Simulation summary

| Formula | Symmetry | System | Method | Remark | Result |
|---|---|---|---|---|---|
| NiLaSi2 | - | (11-20) slab, about 8 Å thick (on the ordered crystal's own axes) | r2SCAN meta-GGA | - | DOS within ~0.2 eV of E_F 0.381 states/eV per atom |
| V2WSi6 | C222 | (001) surface, 19.1 Å film | HISS | - | DOS within ~0.2 eV of E_F 0.340 states/eV per atom |
| AlLa3O | Cmcm | (100) surface, 7.6 Å film | r2SCAN meta-GGA | - | DOS within ~0.2 eV of E_F 1.056 states/eV per atom |
| Sc4AsTe4 | C2/m | - | r2SCAN meta-GGA | - | DOS within ~0.2 eV of E_F 0.334 states/eV per atom |
| Al6GaAg2 | C2/m | - | r2SCAN meta-GGA | - | DOS within ~0.2 eV of E_F 0.331 states/eV per atom |
| Al2Y4La | - | (11-20) slab, about 8 Å thick (on the ordered crystal's own axes) | HSE12 | - | DOS within ~0.2 eV of E_F 0.796 states/eV per atom |
| rubidium copper trifluoride | - | (100) slab, about 12 Å thick, with H for the outermost F | r2SCAN meta-GGA | - | DOS within ~0.2 eV of E_F 0.150 states/eV per atom; largest local spin magnetic moment μ_spin 0.724 μ_B |
| SrMgAgAl2 | Imm2 | (010) surface, 9.0 Å film | DFT (PBEsol) | doubtful | DOS within ~0.2 eV of E_F 0.648 states/eV per atom |